Computed values

At the TM level, monoclinic AuPdO2 in #10 shows a DOS near EF (about ±0.4 eV) of 0.292 states/eV per atom. According to SG4, orthorhombic GaAl2CuLa in #42 has a DOS near EF (about ±0.4 eV) of 0.314 states/eV per atom and a formation energy referenced to the I4mm phases of LaCuGa3 and LaCuAl3 of -42.10 meV atom⁻¹. According to DFT (r2SCAN), cubic Al4PdRu3 in #229 has a DOS near EF (about ±0.4 eV) of 0.564 states/eV per atom, a G_VRH of 119.6 GPa, a Young's modulus (Voigt–Reuss–Hill average) of 302.1 GPa, a Γ-point frequency of the computational cell's topmost phonon branch of 352.2 cm^-1, a formation energy referenced to the Pm-3m phases of PdAl and RuAl of -61.36 meV atom⁻¹ and a VRH Poisson's ratio of 0.263. At the DFT-PBEsol level, rhombohedral B4Al3NP6 in #160 shows a DOS near EF (about ±0.4 eV) of 0.114 states/eV per atom. At the DFT (LDA) level, trigonal Sn2Ti3S5Se5 in #156 (at 8 GPa) shows a DOS near EF (about ±0.4 eV) of 0.288 states/eV per atom. According to OFR2, tetragonal Ti2NbZrGe2 in #107 has a DOS near EF (about ±0.4 eV) of 0.775 states/eV per atom. According to BEEF-vdW, Ti3MoWAl in I4/mmm has a DOS near EF (about ±0.4 eV) of 1.062 states/eV per atom and a formation energy referenced to the P4/mmm phases of Ti3Mo2Al and Ti3W2Al of 2.142 meV atom⁻¹. According to DFT (r2SCAN), monoclinic AgPd2Ca2 in #12 has a DOS near EF (about ±0.4 eV) of 0.319 states/eV per atom and a Γ-point frequency of the computational cell's topmost phonon branch of 215.7 cm^-1. According to DFT (r2SCAN), LaLuAg2Cu2Zn6 in Imm2 has a DOS near EF (about ±0.4 eV) of 0.446 states/eV per atom, a Γ-point frequency of the computational cell's topmost phonon branch of 234.1 cm^-1 and a formation energy referenced to the P-6m2 phases of LaAgCuZn3 and LuAgCuZn3 of 8.382 meV atom⁻¹. According to r2SCAN+SOC, orthorhombic GaRhLa in #38 has a DOS near EF (about ±0.4 eV) of 0.662 states/eV per atom. According to DFT-PBEsol, rhombohedral Cu3Au in #166 has a DOS near EF (about ±0.4 eV) of 0.271 states/eV per atom. At the hybrid DFT (HSE06) level, tetragonal manganese nickel nitride in #115 shows a DOS near EF (about ±0.4 eV) of 0.241 states/eV per atom and a largest atomic spin magnetic moment of 3.743 μ_B.